Simulation summary

According to r²SCAN, Ag2 La2 O2 Se1 Te1 (P4mm, No. 99) has a CBM effective mass of 0.33 mₑ. At the r²SCAN+rVV10 level, 4H-SnS2 (P63mc) shows a CBM effective mass of 0.42 mₑ. According to r²SCAN+U+rVV10, C12H14MnN4O14 (P-1, No. 2) has a CBM effective mass of 2.40 mₑ. At the r²SCAN level, Ba2 In1 O11 V3 (P21/c, No. 14) shows a CBM effective mass of 8.20 mₑ.